Simulation summary

Task: estimate the r2SCAN+rVV10//rev-vdW-DF2 result for the reaction SiCl3* → SiCl2* + Cl* on Si-terminated TaSi2(10-12) (remark: the same calculation in rev-vdW-DF2 missed its lab check).
Answer: activation energy (E_a) relative to the adsorbed reactant state 0.30 eV

Q: What does optB88-vdW//rev-vdW-DF2 give for the reaction CO* → C* + O* on Si-terminated PtSi(011) (axes b < a < c) (remark: the same calculation in rev-vdW-DF2 missed its lab check; the surface itself rearranges; a much lower path may exist)?
A: The activation energy (E_a) relative to the adsorbed reactant state is 2.19 eV and the apparent activation energy relative to the gas-phase reactant is 1.58 eV.

Q: What does optB88-vdW//rev-vdW-DF2 give for the reaction SiOH* → OH* + Si* on Mo/Si-terminated tetragonal MoSi2(110) (remark: the same calculation in rev-vdW-DF2 missed its lab check; the barrier may be too low, as DFT didn't follow the whole path)?
A: The activation energy (E_a) relative to the adsorbed reactant state is 0.73 eV.

Q: What does RPBE//rev-vdW-DF2 give for the formation of C5H5* and SiH* from cyclo[CH(SiH)CHCHCHCH]* on IrSi(011) with Si termination (lattice constants b < a < c) (remark: the saddle has no imaginary mode on a rigid slab)?
A: The activation energy (E_a) relative to the adsorbed reactant state is 0.41 eV.

Task: estimate the RPBE//rev-vdW-DF2 result for CH₃C(CH₂)OH* dissociation to CH₃C(CH)OH* + H* at the (111) surface of copper (remark: the reactant is unbound in this method, so this means little).
Answer: activation energy (E_a) relative to the adsorbed reactant state 1.34 eV

Q: What does r2SCAN+rVV10//rev-vdW-DF2 give for the elementary step SiH₂OH* + * → SiHOH* + H* on tetragonal WSi₂(112) with Si termination (remark: the same calculation in rev-vdW-DF2 missed its lab check)?
A: The activation energy (E_a) relative to the adsorbed reactant state is 0.85 eV.

Task: estimate the optB88-vdW//rev-vdW-DF2 result for the dissociation of adsorbed CH₂C into adsorbed CHC and H on the Al/Rh-terminated RhAl(110) surface (remark: the same calculation in rev-vdW-DF2 missed its lab check).
Answer: activation energy (E_a) relative to the adsorbed reactant state 1.05 eV

Q: What does r2SCAN+rVV10//rev-vdW-DF2 give for Al(N(CH₃)₂)2F* → Al(N(CH₃)₂)2* + F* on the Al/Co-terminated CoAl(110) surface (remark: the same calculation in rev-vdW-DF2 missed its lab check; the slab's lower magnetic state isn't used; the top lies below the separated reactants or products)?
A: The activation energy (E_a) relative to the adsorbed reactant state is 0.67 eV and the apparent activation energy relative to the gas-phase reactant is -2.03 eV.

Task: estimate the r2SCAN+rVV10//rev-vdW-DF2 result for the dissociation of SiHN(C(CH₃)(NCH₃))(CH₃)* into SiN(C(CH₃)(NCH₃))(CH₃)* and H* on the Si-terminated (011) surface of MnP-type RhSi (axes b < a < c) (remark: the same calculation in rev-vdW-DF2 missed its lab check).
Answer: activation energy (E_a) relative to the adsorbed reactant state 0.41 eV

Q: What does optB88-vdW//rev-vdW-DF2 give for the elementary step Ru(C₂H₅)F₄* + * → RuF₄* + C₂H₅* on Al-terminated RuAl(100) (remark: the same calculation in rev-vdW-DF2 missed its lab check; only an estimate, as no saddle converged)?
A: The activation energy (E_a) relative to the adsorbed reactant state is 1.73 eV.

Q: What does optB88-vdW//rev-vdW-DF2 give for the surface reaction SiIOC(CH₃)(CHC(CH₃)(O))(ads) → SiOC(CH₃)(CHC(CH₃)(O))(ads) + I(ads) on CsCl-type RuSi(110) with Ru/Si termination (remark: the same calculation in rev-vdW-DF2 missed its lab check)?
A: The activation energy (E_a) relative to the adsorbed reactant state is 0.22 eV.

Task: estimate the optB88-vdW//rev-vdW-DF2 result for BOH* dissociation to OH* + B* at the (110) surface of tungsten (remark: the same calculation in rev-vdW-DF2 missed its lab check).
Answer: activation energy (E_a) relative to the adsorbed reactant state 1.24 eV

Task: estimate the rev-vdW-DF2 result for the bond-breaking step CH₃OH* → CH₃O* + H* on chlorine-precovered rhodium (111), 6.0 Cl nm⁻² (surface cell area 1.01 nm²) (remark: this method missed its lab check on clean surfaces' barriers).
Answer: activation energy (E_a) relative to the adsorbed reactant state 1.06 eV, reverse activation barrier from the separately adsorbed products 0.56 eV, apparent activation energy relative to the gas-phase reactant 0.31 eV and transition-state energy relative to that on the clean surface, both referenced to the gas phase 0.15 eV

Task: estimate the RPBE//rev-vdW-DF2 result for the dissociation of adsorbed SiHF into adsorbed SiH and F on the Co/Si-terminated CoSi(100) surface.
Answer: activation energy (E_a) relative to the adsorbed reactant state 0.62 eV

Task: estimate the rev-vdW-DF2 result for H transfer from adsorbed CH₃CH₂CH to the Si/Ti-terminated C54-TiSi₂(131) surface (unit cell with a < b < c) to give CH₃CH₂C* and H* (remark: this method missed its lab check).
Answer: activation energy (E_a) relative to the adsorbed reactant state 0.82 eV

Task: estimate the r2SCAN+rVV10//rev-vdW-DF2 result for the reaction Ti(CH₃C(CH₃)O)* → Ti* + CH₃C(CH₃)O* on N/Ti-terminated TiN(100) (remark: the same calculation in rev-vdW-DF2 missed its lab check).
Answer: activation energy (E_a) relative to the adsorbed reactant state 2.00 eV

Task: estimate the rev-vdW-DF2 result for breakdown of Ir(CH₂CHCH₂)(CO)₂ already adsorbed on iridium (111) into Ir(CH₂CHCH₂)(CO)* and CO* (remark: this method missed its lab check).
Answer: activation energy (E_a) relative to the adsorbed reactant state 0.28 eV

Task: estimate the optB88-vdW//rev-vdW-DF2 result for the reaction Ni(cyclo[CCHCHCHCH])(NO)* → Ni(NO)* + cyclo[CCHCHCHCH]* on Ni-terminated δ-Ni2Si(100) (axes b < a < c) (remark: the same calculation in rev-vdW-DF2 missed its lab check).
Answer: activation energy (E_a) relative to the adsorbed reactant state 0.65 eV

Q: What does rev-vdW-DF2 give for SiH₂N(CH₃)₂(ads) → SiHN(CH₃)₂(ads) + H(ads) on TiSi(210) (Si termination, b < c < a setting) (remark: this method missed its lab check)?
A: The activation energy (E_a) relative to the adsorbed reactant state is 0.29 eV.

Q: What does optB88-vdW//rev-vdW-DF2 give for the dissociation of adsorbed AlHBr₂ into adsorbed AlHBr and Br on the Al/Sc-terminated Al₃Sc(111) surface (remark: the same calculation in rev-vdW-DF2 missed its lab check; the saddle has no imaginary mode on a rigid slab; the saddle is mainly another motion than the bond's breaking)?
A: The activation energy (E_a) relative to the adsorbed reactant state is 0.08 eV and the apparent activation energy relative to the gas-phase reactant is -1.85 eV.

Task: estimate the optB88-vdW//rev-vdW-DF2 result for SiF₂I_ads → SiFI_ads + F_ads on silicon-terminated NiSi₂(111) (remark: the same calculation in rev-vdW-DF2 missed its lab check).
Answer: activation energy (E_a) relative to the adsorbed reactant state 1.04 eV

Q: What does rev-vdW-DF2 give for CH₃CHCH_ads → CH₂CHCH_ads + H_ads on silicon-terminated CoSi₂(111) (remark: this method missed its lab check)?
A: The activation energy (E_a) relative to the adsorbed reactant state is 1.25 eV.

Q: What does RPBE//rev-vdW-DF2 give for the reaction Hf(cyclo[CCHCHCHCH])* → Hf* + cyclo[CCHCHCHCH]* on Si-terminated HfSi(210) (axes b < c < a)?
A: The activation energy (E_a) relative to the adsorbed reactant state is 2.56 eV.

Q: What does optB88-vdW//rev-vdW-DF2 give for CCN_ads → C2_ads + N_ads on silicon-terminated NbSi₂(101̄2) (remark: the same calculation in rev-vdW-DF2 missed its lab check; the surface itself rearranges)?
A: The activation energy (E_a) relative to the adsorbed reactant state is 1.13 eV.

Task: estimate the r2SCAN+rVV10//rev-vdW-DF2 result for the reaction Al(CH3)2(Cp)* → Al(CH3)2* + (Cp)* on Al-terminated Al3Ta(110) (remark: the same calculation in rev-vdW-DF2 missed its lab check; the barrier may be far too high, as the path may not begin at the reactant's lowest pose).
Answer: activation energy (E_a) relative to the adsorbed reactant state 0.46 eV and apparent activation energy relative to the gas-phase reactant -1.22 eV

Q: What does RPBE//rev-vdW-DF2 give for CHCHC(C)O* dissociation to CCHC(C)O* + H* at the (321) surface of molybdenum?
A: The activation energy (E_a) relative to the adsorbed reactant state is 0.43 eV.

Q: What does optB88-vdW//rev-vdW-DF2 give for H-H bond scission in adsorbed H₂ to give 2 H* on Pt(111) (remark: the same calculation in rev-vdW-DF2 missed its lab check; the path may rise further; probably too high; it probably has a faster way to split; only an estimate, as no saddle converged)?
A: The activation energy (E_a) relative to the adsorbed reactant state is 0.05 eV and the apparent activation energy relative to the gas-phase reactant is -0.02 eV.

Task: estimate the r2SCAN+rVV10//rev-vdW-DF2 result for the reaction Cu(hfac)* → Cu(CF3C(O)CC(CF3)O)* + H* on Al-terminated θ-CuAl2(001) (hfac: hexafluoroacetylacetonate) (remark: the same calculation in rev-vdW-DF2 missed its lab check; the barrier may be too low, as DFT didn't follow the whole path).
Answer: activation energy (E_a) relative to the adsorbed reactant state 2.27 eV

Task: estimate the r2SCAN+rVV10//rev-vdW-DF2 result for the reaction Ru(hfac)2(CO)2* → Ru(hfac)2(CO)* + CO* on Ru(0001) (hfac: hexafluoroacetylacetonate) (remark: the same calculation in rev-vdW-DF2 missed its lab check).
Answer: activation energy (E_a) relative to the adsorbed reactant state 0.48 eV and apparent activation energy relative to the gas-phase reactant -3.97 eV

Task: estimate the rev-vdW-DF2 result for the fragmentation of surface-bound Al(N(CH₃)₂)I into AlI and N(CH₃)₂ adsorbates on the aluminum-terminated (110) facet of Al₃Ti (remark: this method missed its lab check).
Answer: activation energy (E_a) relative to the adsorbed reactant state 1.00 eV

Task: estimate the optB88-vdW//rev-vdW-DF2 result for the reaction Zr(N(CH3)2)(Cp)* → Zr(Cp)* + N(CH3)2* on Si-terminated ZrSi2(021) (axes c < a < b) (remark: the same calculation in rev-vdW-DF2 missed its lab check).
Answer: activation energy (E_a) relative to the adsorbed reactant state 0.27 eV

Q: What does optB88-vdW//rev-vdW-DF2 give for NiSi(111), Ni/Si-terminated: cyclo[CH(SiI)CHCHCHCH]* → cyclo[CH(Si)CHCHCHCH]* + I* (remark: the same calculation in rev-vdW-DF2 missed its lab check; the surface itself rearranges)?
A: The activation energy (E_a) relative to the adsorbed reactant state is 0.27 eV.